Ge4PbSi2Sn (space group I-4, No. 82), +2% equibiaxial strain in (001)
functional: DFT-r2SCAN
volume per atom: 25.8 Å³ per atom

Pb5Hg3S4Se4 (space group R3m)
functional: DFT-PBE
volume per atom: 34.2 Å³ per atom

Co4N (space group Pm-3m), spins ferromagnetic
functional: DFT-PBEsol
volume per atom: 9.9 Å³ per atom

In2CS (space group R3m)
functional: DFT (LDA)
volume per atom: 20.0 Å³ per atom